hydrogen interstitial defect in a-Sn-Zn-O, Sn/Zn = 1/2, 154-atom sample no. 6
functional: r2SCAN
remark: a learned potential made the glass; not checked against measurements
average relative energy across all O sites, with the most stable configuration found as zero, charge +1: 0.79 eV
standard deviation of the energy over all O sites, charge +1: 0.32 eV